With PBE+D3, we obtain for the (001) facet of MgO (16.8-Å-thick slab) a surface energy of 1.41 J/m². In the lab, it shows a surface energy of 1.2 J/m² (rock-salt, (001) face).
Calculations on Ba_Rb in rhombohedral ClRb in No. 166 (+1% equibiaxial strain parallel to (111), Ba doping level 25%) with DFT (LDA) (remark: doubtful) yield a net spin magnetisation per cell of 0.010 μ_B and a largest atomic spin magnetic moment of 0.006 μ_B.
Calculations on CaMgMn3O8 in Cm with DFT-r2SCAN yield a hole conductivity effective mass (directional harmonic mean) of 5.202 m₀, a largest atomic spin magnetic moment of 2.860 μ_B and an energy of mixing ΔE_mix (reference states: Ca2Mn3O8 and Mg2Mn3O8, both in space group C2/m) of 19.58 meV atom⁻¹.
Calculations on the (001) facet of orthorhombic AlBr4Cs in No. 62 (5.1-Å-thick slab) with WC yield a surface energy of 0.06 J/m².
Calculations on a neutral N vacancy in rock-salt ZrN in Fm-3m (32-atom cell, N-rich) with DFT-r2SCAN (remark: doubtful) yield an E_form of 3.57 eV.
Calculations on Al4P3As in R3m with DFT-HSE06 yield a calculated largest eigenvalue gap in the neighborhood of the Fermi level of 2.033 eV and a calculated electronic gap between occupied and empty levels of 2.033 eV.
With r²SCAN+rVV10, we obtain for hexagonal S2SnTa in No. 194 a DOS within ~0.2 eV of E_F of 0.278 states/eV per atom.
Calculations on Au_Sn^{0} in zeta′-Au5Sn (24-atom supercell) with DFT (LDA) yield a DOS within ~0.4 eV of E_F of 0.346 states/eV per atom.